Simulation summary

- orthorhombic La3BiTe2 [Cmmm, orthorhombic]: r2SCAN+rVV10 ρλ product along the least favorable axis 25.1 ×10⁻¹⁶ Ω m²
- Ta5VMo4 [P4/mmm]: r²SCAN ρλ product along the least favorable axis 15.3 ×10⁻¹⁶ Ω m²
- monoclinic Na2Cr3Te2Se4 [C2/m, monoclinic]: r²SCAN ρλ product along the least favorable axis 442 ×10⁻¹⁶ Ω m², current spin polarisation P 24 %
- Sr3AuAl3Si2 [P-62m]: r²SCAN ρλ product along the least favorable axis 66.7 ×10⁻¹⁶ Ω m²
- Cu4Al3 [R-3]: r²SCAN ρλ product along the least favorable axis 16.4 ×10⁻¹⁶ Ω m²
- monoclinic Sc3AsTe2 [C2/c, monoclinic]: r²SCAN ρλ product along the least favorable axis 31.9 ×10⁻¹⁶ Ω m²
- ScAg4Sn [P6/mmm]: r²SCAN ρλ product along the least favorable axis 23.5 ×10⁻¹⁶ Ω m²
- BaSr2Ag3 [P4/mmm]: r²SCAN ρλ product along the least favorable axis 17.1 ×10⁻¹⁶ Ω m²
- orthorhombic MoNiB [Pnma, orthorhombic]: r²SCAN ρλ product along the least favorable axis 15.2 ×10⁻¹⁶ Ω m²
- orthorhombic CaRuGa4 [Pmma, orthorhombic]: r²SCAN ρλ product along the least favorable axis 39.7 ×10⁻¹⁶ Ω m²
- orthorhombic Sc5NbCo6 [Immm, orthorhombic]: r²SCAN ρλ product along the least favorable axis 23.6 ×10⁻¹⁶ Ω m², current spin polarisation P 39 %
- trigonal ScCu8Au3 [P3m1, trigonal]: r²SCAN ρλ product along the least favorable axis 17.3 ×10⁻¹⁶ Ω m²